the reaction MoOCl4* → MoOCl3* + Cl* on Mo(321) precovered with 5.4 Al per nm² (1.11 nm² cell) was studied in harmonic transition-state theory on r²SCAN+rVV10//rev-vdW-DF2 (remark: the same calculation in rev-vdW-DF2 missed its lab check on clean surfaces' barriers; may be too fast, as any rise to the separated fragments isn't counted), where its log10 of the reaction probability per collision from the gas (300 °C) equals 0.0.
N₂H₄* dissociation to NH₂NH* and H* on Ru(0001) with 1.9 preadsorbed methylcyclopentadienyl groups per nm² (1.59 nm² surface supercell) was studied in harmonic transition-state theory on optB88-vdW//rev-vdW-DF2 (remark: the same calculation in rev-vdW-DF2 missed its lab check on clean surfaces' barriers; any barrier to entering the layer is left out), where its log10 of the reaction probability per collision from the gas (300 °C, if the layer doesn't block it) equals 0.0.